Crystal & Symmetry & Theory & Static relative permittivity \\
\hline
Nd$_{2}$CoS$_{2}$O$_{14}$Te$_{2}$ & #2 & r2SCAN+U and HSE06 & 8.1 \\
Sr$_{2}$P$_{2}$S$_{6}$ & #14 & r2SCAN & 8.4 \\